DFT results

r2SCAN+rVV10 run on short-circuited RuO2(100)/Hf0.5Zr0.5O2(001)/RuO2(100) capacitor with a polar Pca2_1 film and O-terminated electrodes, 8 cation planes thick, ordered alloy, rutile RuO2 strained to fit the film, abrupt single-domain model, polarization counted from cubic fluorite, with 1 O removed for each outermost cation at its top interface, polarized toward the top interface, planes counted from the interface that the polarization points away from (remark: not checked against measurements; an electrode reconstructed) finished: layer-resolved density of states at EF for cation layer 7 = 0.0025 per eV per cation, layer-resolved density of states at EF for cation layer 8 = 0.048 per eV per cation
r2SCAN+rVV10 run on polar Pca2_1 Hf0.5Zr0.5O2(001) slab between the (110) faces of two molybdenum electrodes shorted together, N = 8 cation planes, ordered solid solution, bcc Mo coherently strained to the film, abrupt single-domain slab, polarization measured from cubic Fm-3m fluorite, P along bottom→top, one O atom inserted between cation planes 4 and 5 from the bottom, one O per 79 Å² in-plane, neutral cell, planes indexed from the interface the polarization points away from (remark: not checked against measurements) finished: layer-resolved density of states at EF for cation layer 7 = 0.0084 per eV per cation, layer-resolved density of states at EF for cation layer 8 = 0.16 per eV per cation
r2SCAN+rVV10 run on polar Pca2_1 HfO2(001) slab between the (110) faces of two tungsten electrodes shorted together, 8 cation planes thick, bcc W strained to fit the film, abrupt single-domain model, polarization counted from cubic fluorite, with 1/2 H added for each outermost cation at its top interface, polarized away from the top interface, planes counted from the interface that the polarization points away from (remark: not checked against measurements) finished: layer-resolved density of states at EF for cation layer 7 = 0.0088 per eV per cation, layer-resolved density of states at EF for cation layer 8 = 0.24 per eV per cation
r2SCAN+rVV10 run on a shorted capacitor of tetragonal (P4mm) PbZr0.5Ti0.5O3 (001) between O-ended IrO2(101) electrodes, 11 cation planes thick, ending in PbO, ordered alloy, rutile IrO2 strained to fit the film, single domain, planes counted from the interface that the polarization points away from (remark: not checked against measurements; the electrode is strained by up to 5.9%; an interface reacted) finished: layer-resolved density of states at EF for cation layer 7 = 6.1e-05 per eV per cation, layer-resolved density of states at EF for cation layer 8 = 0.00044 per eV per cation, layer-resolved density of states at EF for cation layer 9 = 0.0024 per eV per cation, layer-resolved density of states at EF for cation layer 10 = 0.010 per eV per cation, layer-resolved density of states at EF for cation layer 11 = 0.12 per eV per cation